DFT results

tetragonal Fe2IrAl3 (No. 123) by DFT-PBEsol → DOS near E_F (about ±0.2 eV) 0.682 states/eV per atom, DOS spin polarization near E_F -63.76 %, G_VRH 126.1 GPa, aggregate Young's modulus Y (VRH) 314.7 GPa, elastic stiffness constant C11 341.6 GPa, elastic stiffness constant C12 136.1 GPa
hexagonal Ca6NiAs2 (No. 189) by DFT-r2SCAN → DOS near E_F (about ±0.2 eV) 0.563 states/eV per atom
tetragonal TaV2Co5 (No. 139), (100) facet, 5.4 Å slab by DFT-r2SCAN (remark: doubtful) → DOS near E_F (about ±0.2 eV) 1.020 states/eV per atom, DOS spin polarization near E_F 0.00 %, largest local spin magnetic moment μ_spin 1.667 μ_B
hexagonal Mg2Ga (No. 189), (10-10) facet, 20.1 Å slab by DFT-r2SCAN → DOS near E_F (about ±0.2 eV) 0.290 states/eV per atom
rhombohedral LaNiAl4Ge2 (No. 166), (10-10) facet, 5.9 Å slab by DFT (LDA) → DOS near E_F (about ±0.2 eV) 0.528 states/eV per atom
MgCoZn12 (C2/m), (110) surface, 11.7 Å film by DFT (LDA) → DOS near E_F (about ±0.2 eV) 0.313 states/eV per atom
rhombohedral Sc4Co2Cu (No. 166) by optB86b-vdW → DOS near E_F (about ±0.2 eV) 0.737 states/eV per atom
orthorhombic LuB2C (No. 55), (010) facet, 13.5 Å slab by DFT-HSE06 → DOS near E_F (about ±0.2 eV) 0.167 states/eV per atom
PdGa (P213), (001) surface, 7.3 Å film by DFT-r2SCAN → DOS near E_F (about ±0.2 eV) 0.323 states/eV per atom
YbCr2Si2 (I4/mmm), (100) surface, 7.4 Å film by PBEsol+SOC (remark: doubtful; 4f moments left out) → DOS near E_F (about ±0.2 eV) 0.912 states/eV per atom, largest local spin magnetic moment μ_spin 2.109 μ_B, maximum absolute site-resolved orbital moment m_orb 0.022 μ_B
monoclinic MgSn2 (No. 12), (110) facet, 9.2 Å slab by DFT-r2SCAN → DOS near E_F (about ±0.2 eV) 0.471 states/eV per atom
tetragonal NiCuTe (No. 129) by SCAN+rVV10 → DOS near E_F (about ±0.2 eV) 0.465 states/eV per atom
hexagonal CrNi5 (No. 189), (10-10) facet, 3.7 Å slab by DFT-HSE06 → DOS near E_F (about ±0.2 eV) 0.188 states/eV per atom, DOS spin polarization near E_F 27.52 %, largest local spin magnetic moment μ_spin 3.228 μ_B
rhombohedral Ta2W3Mo2 (No. 166), (0001) facet, 12.9 Å slab by r2SCAN+SOC → DOS near E_F (about ±0.2 eV) 0.781 states/eV per atom
cubic Bi2Pd (No. 225), (110) facet, 11.9 Å slab by MGGAC → DOS near E_F (about ±0.2 eV) 0.368 states/eV per atom
tetragonal SrLaNiO4 (No. 107), (100) facet, 9.5 Å slab by AM05 → DOS near E_F (about ±0.2 eV) 0.348 states/eV per atom, largest local spin magnetic moment μ_spin 0.986 μ_B
Hf2Ni3Cu4 (C2/m), (001) surface, 12.0 Å film by DFT-PBEsol → DOS near E_F (about ±0.2 eV) 0.521 states/eV per atom
tetragonal FeRh2Sn (No. 139) by PBEsol+SOC → DOS near E_F (about ±0.2 eV) 0.819 states/eV per atom, largest local spin magnetic moment μ_spin 3.070 μ_B, maximum absolute site-resolved orbital moment m_orb 0.097 μ_B
hexagonal ScCuIn (No. 189), (10-10) facet, 6.3 Å slab by DFT-PBEsol → DOS near E_F (about ±0.2 eV) 0.917 states/eV per atom
cubic MgTi4O8 (No. 216), (001) facet, 4.2 Å slab by DFT-PBEsol → DOS near E_F (about ±0.2 eV) 0.465 states/eV per atom
tetragonal CaSc4Zn5 (No. 123), (101) facet, 6.6 Å slab by DFT-PBEsol → DOS near E_F (about ±0.2 eV) 1.126 states/eV per atom
orthorhombic YGe3 (No. 63), (100) facet, 8.0 Å slab by DFT-PBEsol (remark: doubtful) → DOS near E_F (about ±0.2 eV) 0.630 states/eV per atom
trigonal Sr2RhGa6 (No. 164) by DFT-r2SCAN → DOS near E_F (about ±0.2 eV) 0.420 states/eV per atom
AuCuSn3 (P-1), (010) surface, 13.8 Å film by HSEsol → DOS near E_F (about ±0.2 eV) 0.378 states/eV per atom
cubic TiAu2Al (No. 225), (110) facet, 11.3 Å slab by DFT-HSE06 → DOS near E_F (about ±0.2 eV) 0.522 states/eV per atom
orthorhombic InAlAsSb (No. 59), (100) facet, 12.5 Å slab by HISS (remark: doubtful) → DOS near E_F (about ±0.2 eV) 0.239 states/eV per atom
tetragonal Hf2TiCrN4 (No. 119) by r2SCAN+rVV10 → DOS near E_F (about ±0.2 eV) 0.374 states/eV per atom, DOS spin polarization near E_F 21.39 %, largest local spin magnetic moment μ_spin 2.789 μ_B
tetragonal V2Sn (No. 139), (110) facet, 4.6 Å slab by DFT (LDA) → DOS near E_F (about ±0.2 eV) 1.778 states/eV per atom
monoclinic AlCu (No. 11), (010) facet, 11.9 Å slab by DFT (LDA) → DOS near E_F (about ±0.2 eV) 0.308 states/eV per atom
rhombohedral BaPdAgZn (No. 160), (11-20) facet, 6.7 Å slab by DFT-PBEsol → DOS near E_F (about ±0.2 eV) 0.380 states/eV per atom
monoclinic BaCaCuO3 (No. 12), (100) facet, 12.4 Å slab by r2SCAN+D3(BJ)-ATM → DOS near E_F (about ±0.2 eV) 0.112 states/eV per atom
orthorhombic FeIr2Rh (No. 25) by optB88-vdW (remark: not the ground state) → DOS near E_F (about ±0.2 eV) 1.182 states/eV per atom, Fermi velocity averaged over the Fermi surface 3.341 10⁵ m/s, DOS spin polarization near E_F -10.50 %, largest local spin magnetic moment μ_spin 2.383 μ_B